Task: estimate the DD-r²SCAN result for a vacancy–H defect pair (V_{Ga}–H_{i}) in β-Ga2O3 (Ga sublattice position coordinated by 4 O atoms, mean separation 1.84 Å, total spin magnetization 1 μB (charge state +1), 2 μB (charge state 0), metastable state of the +1 defect) (remark: may be a broken-symmetry spin state; one charge is never the lowest (negative U); the spin is unsure; such values missed their lab check).
Answer: ΔE_rel at q = +1, initial geometry q = 0 1.36 eV, Huang–Rhys factor in charge state +1, starting from the geometry of charge state 0 32, effective phonon energy at charge +1, +1/0 configuration coordinate 37 meV, ΔE_rel at q = 0, initial geometry q = +1 1.44 eV, Huang–Rhys factor in charge state 0, starting from the geometry of charge state +1 32 and effective phonon energy at charge 0, +1/0 configuration coordinate 41 meV

Q: What does ωB97M-V//ωB97X-D3(BJ) give for the reactant complex of the gas-phase protolysis ScCp2Cl + HCOOH → Sc(HCOO)Cp2 + HCl (singlet) (remark: not checked against measurements)?
A: The H(298 K) − ΣH(free reactants, 298 K) is -110.4 kJ mol⁻¹.

Task: estimate the harmonic transition-state theory on r²SCAN+rVV10//rev-vdW-DF2 result for the bond scission of adsorbed CH2 that gives CH* and H* on rhodium (100) (remark: the same calculation in rev-vdW-DF2 missed its lab check on barriers).
Answer: log10 k_fwd (s⁻¹) at 200 °C 13.0, log10 k_fwd (s⁻¹) at 300 °C 13.1, log10 k_fwd (s⁻¹) at 400 °C 13.1 and log10 of the backward rate constant in site⁻¹ s⁻¹ at 300 °C and unit coverages 5.5

Q: What does r²SCAN+rVV10 give for an isolated slab with 6 metal-atom layers built from bulk P42/nmc Hf0.5Zr0.5O2 in the (101) orientation (indexed on a 3.6 × 3.6 × 5.2 Å cell, Hf and Zr in alternate planes, with 2 H2O taken up on each face, doped with 1 La for Hf and 1 interstitial H per 45 Å² cell, dopants in the outermost cation layer at the face with the higher vacuum level before doping) (remark: not checked against measurements)?
A: The avg. effective CN of La is 7.6, the average La bond length is 2.481 Å, the average q_Bader(La) is 2.21 e, the minimum separation d_min between lanthanum and hydrogen atoms is 3.08 Å and the change in bond vectors far from the dopant atoms (mean) is 0.01 Å.